## non-crystalline HfO2 with 6.7 surface OH groups per square nanometer, reaction O-H* + Hf(NMe2)4 → O-Hf(NMe2)3* + HNMe2 (Hf(NMe2)4 = tetrakis(dimethylamido)hafnium) at a full inhibitor layer of (dimethylamino)trimethylsilane (bound by SiMe3(NMe2) + H* → SiC3H9* + C2H7N; 2.5 per nm²), lateral cell area: 1.19 nm²
rev-vdW-DF2//r2SCAN+rVV10 results
remark: not checked against measurements; one patch of a glass that a learned potential made; the top may be a constrained point on the way into the layer
transition-state energy referenced to the reactants at infinite separation: 0.91 eV
activation energy E_a referenced to the adsorbed state: 1.67 eV
transition-state destabilization by the inhibitor (positive if raised), inhibited minus uninhibited surface at their respective best sites: 2.58 eV

## W(110) (clean surface), reaction Hf(OtBu)4 → C16H35HfO4* + H* (by C-H scission; Hf(OtBu)4 = tetrakis(tert-butoxo)hafnium) at a full inhibitor layer of acetic acid (bound by AcOH → C2H3O2* + ½ H2; 7.4 per nm²), less one molecule per cell,, lateral cell area: 1.48 nm²
rev-vdW-DF2//r2SCAN+rVV10 results
remark: not checked against measurements; a higher saddle may lie on the way
transition-state energy referenced to the reactants at infinite separation: 2.97 eV
activation energy E_a referenced to the adsorbed state: 3.48 eV
transition-state destabilization by the inhibitor (positive if raised), inhibited minus uninhibited surface at their respective best sites: 5.19 eV